Task: estimate the r2SCAN+rVV10//rev-vdW-DF2 result for the reaction Al(acac)* → Al* + acac* on Al-terminated NiAl(100) (acac: acetylacetonate) (remark: the same calculation in rev-vdW-DF2 missed its lab check; DFT didn't follow the whole path).
Answer: forward barrier Ea,fwd, referenced to the adsorbed reactant 0.56 eV

Q: What does RPBE//rev-vdW-DF2 give for the reaction Si3H8* → SiH3SiH2SiH2* + H* on Si-terminated NiSi2(111) precovered with 1.7 PF3 per nm² (periodic surface cell of 1.15 square nanometres) (remark: only an estimate, as no saddle converged; the reactant is unbound in this method, so this means little)?
A: The forward barrier Ea,fwd, referenced to the adsorbed reactant is 0.69 eV.